{"compound": "Sn2ZnMgO6", "space_group": "R3, No. 146", "system": "+2% isotropic strain within the (0001) plane", "method": "DFT (PBEsol)", "strain normal to the (0001) plane [%]": -1.586}
{"compound": "Zn4S3Se", "space_group": "P3m1, No. 156", "system": "+1.5% isotropic strain within the (0001) plane", "method": "DFT (PBEsol)", "strain normal to the (0001) plane [%]": -0.930}
{"compound": "GaAlSc2O6", "space_group": "R3, No. 146", "system": "+2.4% isotropic strain within the (0001) plane", "method": "DFT (PBEsol)", "strain normal to the (0001) plane [%]": -1.981}
{"compound": "AlIn2As2Sb", "space_group": "P3m1, No. 156", "system": "-1.6% isotropic strain within the (0001) plane", "method": "DFT (PBEsol)", "strain normal to the (0001) plane [%]": 1.012}
{"compound": "Mo2N", "space_group": "R-3m, No. 166", "system": "-0.75% isotropic strain within the (0001) plane", "method": "DFT (PBE)", "strain normal to the (0001) plane [%]": 0.640}
{"compound": "Pb2TiS6", "space_group": "P-3m1, No. 164", "system": "-0.75% isotropic strain within the (0001) plane", "method": "PBE+D3(BJ)", "strain normal to the (0001) plane [%]": 0.734}
{"compound": "GaInO3", "space_group": "R-3, No. 148", "system": "-2% isotropic strain within the (0001) plane", "method": "DFT (PBE)", "strain normal to the (0001) plane [%]": 1.691}
{"compound": "Ru4GeSi3", "space_group": "R3, No. 146", "system": "+2% isotropic strain within the (0001) plane", "method": "DFT (PBEsol)", "strain normal to the (0001) plane [%]": -1.209}
{"compound": "Bi2Te3", "space_group": "R-3m", "system": "-1.5% biaxial strain in the (0001) plane", "method": "PBE+D3(BJ)", "strain normal to the (0001) plane [%]": 1.654}
{"compound": "ZnMgO2", "space_group": "R-3m, No. 166", "system": "-2% isotropic strain within the (0001) plane", "method": "DFT (PBE)", "strain normal to the (0001) plane [%]": 1.159}
{"compound": "ZrHfC2", "space_group": "R-3m, No. 166", "system": "+3% isotropic strain within the (0001) plane", "method": "DFT (PBE)", "strain normal to the (0001) plane [%]": -1.612}
{"compound": "Ge7Si", "space_group": "P3m1, No. 156", "system": "+2% isotropic strain within the (0001) plane", "method": "DFT (PBEsol)", "strain normal to the (0001) plane [%]": -0.844}